wurtzite AlN with Sr on 8.33% of the cation sites and Hf on 8.33% of the cation sites (stress-free, one quasi-random Al40Sr4Hf4N48 cell, uniform polarization reversal through the layered hexagonal structure) was studied in DFT (r2SCAN) (remark: not checked against measurements), where its switching barrier Eb equals 271.0 meV per formula unit, its energy of the polarization-reversed state with respect to the starting state, for a fixed dopant arrangement equals 25.3 meV per formula unit and its Ps = ΔP/2 along the c axis equals 123.2 μC/cm².

Within rev-vdW-DF2, an ordered monolayer of the phosphonic acid C10H6F17O3P (R-PO(OH)2 → RPO3* + H2, R = 1H,1H,2H,2H-perfluorodecyl) on bare Rh(111) (3.22 molecules per nm², 2 per cell) (remark: this kind of calculation missed its lab check; such changes were mostly too negative) is found to have a coating-induced work function change of 1.05 eV.

Within r²SCAN+rVV10//rev-vdW-DF2, the reaction IrCp(CO)2(g) + 29/2 O3(g) → Ir(s) + 7 CO2(g) + 29/2 O2(g) + 5/2 H2O(g) (remark: this method missed its lab check, putting depositions too far uphill) is found to have a reaction energy without zero-point or thermal corrections of -57.54 eV, a reaction free energy at 200 °C with each gas at 1 bar of -62.87 eV, a reaction free energy at 300 °C with each gas at 1 bar of -64.05 eV and a reaction free energy at 400 °C with each gas at 1 bar of -65.20 eV.

An ordered monolayer of the amine C4H11N (R-NH2 → RNH2*, R = butyl) on bare rutile GeO2(110) (2-molecule cell, 3.74 molecules/nm²) was studied in optB88-vdW on rev-vdW-DF2 geometries (remark: not checked against measurements; sensitive to the slab's thickness), where its grafting energy per molecule from the vapour onto the ungrafted surface (favourable when negative) equals -1.98 eV.

Within DFT (r2SCAN), interstitial K in GaAl7N8 in Cm (an ordered alloy) (remark: this charge state isn't settled) is found to have a closest potassium–nitrogen distance, charge state +1 of 2.13 angstrom, a closest potassium–nitrogen distance, charge state 0 of 2.14 angstrom and a closest potassium–nitrogen distance, charge state -1 of 2.15 angstrom.

Within r²SCAN+rVV10, the band of the antisymmetric Si-H stretch of SiH3 bonded to Ge (one mode per cell) at the reacting site after the step SiH4(g) → SiH3* + H* (at two bonded surface atoms (bare Ge and bare Ge)) on otherwise hydrogen-terminated Si(110) surface (simulation cell of 1.3 nm²) (remark: not checked against measurements; the product may have lower forms) is found to have an absolute IR intensity A per cell (E-field perpendicular to the surface) of 0.4 km/mol.

a Ga dangling bond with two As and one O back-bond near the Al2O3/cation-terminated In0.5Ga0.5As(001) interface (0.5 Å into the In0.5Ga0.5As from interface 1, the upper cation-terminated (001) face of In0.5Ga0.5As against Al2O3, total charge 0, reaction: among the atoms of Ga• + NH3, a step that breaks N-H and forms Ga-H and Al-O) was studied in LC-ωPBE + transition-state theory with a kT/h prefactor (remark: one path at one site in one model; a more direct path may be much lower; an end point may not be fully relaxed; not checked against measurements), where its lg(kf/s⁻¹), ZPE-corrected, at 125 °C equals -7.0 and its lg(kf/s⁻¹), ZPE-corrected, at 400 °C equals 1.3.

the reaction AlH(CH3)2* → AlH(CH3)* + CH3* on Al-terminated γ-TiAl(110) precovered with 3.7 CH3CH(CH3)O per nm² (A = 1.37 nm²) was studied in harmonic transition-state theory on rev-vdW-DF2 (remark: this method missed its lab check on clean surfaces' barriers; an adsorbed state may be short-lived; the layer rearranges into a higher form than its reference, and a lower one may exist; the search may have missed a lower arrangement of the layer; the barrier may be far too high, as the top wasn't joined to the reactant; no saddle, as the path falls straight to the products; further bonds break past the saddle), where its 200 °C forward rate constant, log10(k/s⁻¹) equals 4.4, its 300 °C forward rate constant, log10(k/s⁻¹) equals 5.8 and its 400 °C forward rate constant, log10(k/s⁻¹) equals 6.8.

A Si atom (bonded to C and 3 Cl, and to O of the surface) of intact adsorbed Si(nPr)Cl3 on hydroxylated anatase TiO2 (001) facet with 4.7 singly coordinated OH groups per nm² (adsorbed at a surface density of 0.78 × 10¹⁴ per cm²) was studied in r²SCAN ΔSCF on r²SCAN+rVV10 geometries (remark: not checked against measurements; the real surface's full reconstruction is left out), where its core-level Si 2p3/2 binding-energy shift (relative to Si bonded to C and 3 Cl in gaseous Si(nPr)Cl3) equals -1.04 eV, its initial-state part of the Si 2p3/2 shift (relative to Si bonded to C and 3 Cl in gaseous Si(nPr)Cl3) equals 0.23 eV and its final-state (screening) part of the Si 2p3/2 shift (relative to Si bonded to C and 3 Cl in gaseous Si(nPr)Cl3) equals -1.27 eV.

An O atom (bonded to 2 Ga and 1 Zn; 2.94 Å from the defect) at an O vacancy holding one H (charge -1; as H on metal; the missing O was bonded to 3 Ga; nearest metals Ga at 1.8 Å, Ga at 1.8 Å, Ga at 1.9 Å, Zn at 3.6 Å and Ga at 3.6 Å) in amorphous Ga-Zn oxide (Ga:Zn = 5:1) was studied in HSE06 on r²SCAN geometries (remark: such values missed their lab check; a learned potential made the glass; metals trap two of the electrons), where its ¹⁷O quadrupole coupling C_Q (eQV_zz/h) equals 5.80 MHz.

A Ga atom (bonded to 4 O at 1.81 to 1.86 Å) in amorphous oxide of Ga and Zn in the atomic ratio 2:1 (melt-quench model no. 3, without defects) was studied in DFT (r2SCAN) (remark: such values missed their lab check; a learned potential made the glass), where its C_Q(⁷¹Ga) equals -10.1 MHz and its η (EFG) equals 0.37.

Within PW6B95-D3(BJ)//ωB97X-D3(BJ), the gas-phase protolysis In(CH3)3 + CH3CH2OH → In(CH3CH2O)(CH3)2 + CH4 is found to have an enthalpy change of the reaction at 298 K of -75.0 kJ mol⁻¹.